DFT results

revPBE gives the Sn_Ga defect in rhombohedral ordered In0.5Ga0.5N (R3m, No. 160) (1-in-7 replacement) (remark: doubtful: it includes the strain energy of another functional's geometry) a ΔE_sub of 1.2 eV.

vdW-DF-cx gives the Au_Pt defect in tetragonal PdPtSi (I-4m2, No. 119) (1-in-8 replacement) (remark: doubtful: it includes the strain energy of another functional's geometry) a ΔE_sub of 1.4 eV.

LDA predicts that the B_Si defect (site 2 of 2) in monoclinic Ge6Si (Cm, No. 8) (1-in-6 replacement) (remark: doubtful: it includes the strain energy of another functional's geometry) has a ΔE_sub of 0.7 eV.

PBE+D3(BJ) gives the Cl_Te defect (site 3 of 4) in monoclinic ordered W0.5Mo0.5Te2 (P2_1/m, No. 11) (1-in-16 replacement) a ΔE_sub of -0.2 eV.

PET-OMAD-S (machine-learned potential) predicts that In substituting for Mo (site 2 of 2) in δ-MoN (P63mc) (1 in 16) has a ΔE_sub of 3.8 eV.

PET-OMAD-S+D3(BJ) (machine-learned potential) predicts that Ga substituting for In (site 2 of 5) in In5PAs4 (Cm) (1 in 15) has a ΔE_sub of -0.2 eV.

PBE gives the Nb_Mo defect in beta-molybdenum disilicide (1-in-9 replacement) (remark: doubtful: it includes the strain energy of another functional's geometry) a ΔE_sub of -0.2 eV.

PET-OMat-S (machine-learned potential) gives the Zn_Li defect (site 2 of 2) in monoclinic lithium zirconate (1-in-12 replacement) a ΔE_sub of 3.4 eV.

PBEsol predicts that the Zn_Li defect in rhombohedral LiNbS3 (R-3, No. 148) (1-in-6 replacement) has a ΔE_sub of 1.3 eV.

LDA gives As substituting for Se in ZrSnS2Se2 (P2/m) (1 in 8) (remark: doubtful: it includes the strain energy of another functional's geometry) a ΔE_sub of 1.4 eV.

SevenNet-0 (machine-learned potential) gives the Fe_Pd defect in monoclinic PdPtSi2 (P2_1/m, No. 11) (biaxially strained by -3% in the ordered crystal's own (010) plane, 1 out of 8) a ΔE_sub of 0.2 eV.

LDA predicts that the Zn_Al defect in B2 nickel monoaluminide (Pm-3m, No. 221) (1-in-16 replacement) has a ΔE_sub of 0.8 eV.

PBE predicts that the Sn_Zr defect in trigonal N3Ti2Zr (P-3m1, No. 164) (1-in-4 replacement) has a ΔE_sub of 6.3 eV.

PBE gives the F_Cl defect in tetragonal lanthanum oxychloride (P4/nmm, No. 129) (1-in-8 replacement) a ΔE_sub of -1.5 eV.

PET-OMat-S (machine-learned potential) gives the Ga_Ge defect (site 1 of 6) in triclinic Ge6STe5 (P1, No. 1) (1-in-12 replacement) (remark: doubtful) a ΔE_sub of -0.2 eV.

PBEsol predicts that the Sb_Mg defect in trigonal CdMgSSe (P3m1, No. 156) (1-in-9 replacement) (remark: doubtful) has a ΔE_sub of 4.0 eV.

PBE gives the In_Zn defect in tetragonal PdTi2Zn (P4mm, No. 99) (1-in-8 replacement) a ΔE_sub of 0.3 eV.

LDA gives Ni substituting for Li in LiHg3 (P63/mmc) (1 in 6) a ΔE_sub of 2.0 eV.

MACE-MPA-0 (machine-learned potential) predicts that the Ti_In defect in tetragonal InKTe2 (I4/mcm, No. 140) (1-in-8 replacement) has a ΔE_sub of -0.4 eV.

LDA gives Ni substituting for Co in CoCuSi4 (R-3m) (1 in 4) (remark: doubtful: it includes the strain energy of another functional's geometry) a ΔE_sub of 0.6 eV.

WC gives As substituting for N (site 3 of 6) in GaAlN2 (P1) (1 in 12) (remark: doubtful: it includes the strain energy of another functional's geometry) a ΔE_sub of 4.3 eV.

PBE predicts that O substituting for C (next to 2 Hf and 4 Zr) in HfZr4C2N3 (Cm) (1 in 6) has a ΔE_sub of -3.0 eV.

PET-OMat-S (machine-learned potential) gives Sn substituting for Sb (next to 3 B and 1 Ga) in GaBSb2 (R3m) (1 in 14) a ΔE_sub of -0.1 eV.

SCAN gives the Y_Hf defect (site 1 of 2) in orthorhombic ordered Hf0.75Zr0.25O2 (Pmm2, No. 25) (1-in-6 replacement) (remark: doubtful: it includes the strain energy of another functional's geometry) a ΔE_sub of 2.7 eV.